Calculated properties

r2SCAN+rVV10 run on Ag3Bi3InSe8 (space group R-3m) finished: reflectance (450 nm) = 54 %, reflectance (550 nm) = 53 %, reflectance (633 nm) = 47 %, reflectance (650 nm) = 46 %
r2SCAN meta-GGA run on Hf3ZrC2Sb2 (space group P3m1, trigonal) finished: mean Bader charge (Hf) = 1.70 e, mean Bader charge (Zr) = 1.62 e, mean Bader charge (C) = -2.26 e, mean Bader charge (Sb) = -1.10 e
r2SCAN meta-GGA run on MgHf2Nb (space group P4/mmm) finished: reflectance (450 nm) = 47 %, reflectance (550 nm) = 50 %, reflectance (633 nm) = 50 %, reflectance (650 nm) = 50 %
r2SCAN meta-GGA run on Mg4Pd5Pt4 (space group I4/m, tetragonal) finished: volume = 15.3 Å³/atom